Al2GeS (I-42d, tetragonal), biaxially strained by -1.5% in the (110) plane by hybrid DFT (HSE06) => lattice constant a 5.555 Å, lattice constant c 11.16 Å, density 3.061 g/cm³, mean distance to the nearest neighbour 2.399 Å, shortest distance from Ge to its first shell of neighbours 2.405 Å, longest distance from Ge to its first shell of neighbours 2.417 Å
CaLa (P4/nmm) by MACE-MPA-0 (machine-learned potential) => volume 39.7 Å³ per atom
LiNbPtZn (F-43m, cubic) by DFT (PBEsol) (remark: doubtful) => static permittivity 36.8
HfSe2 (I-42d) by SCAN+rVV10 => volume 31.2 Å³ per atom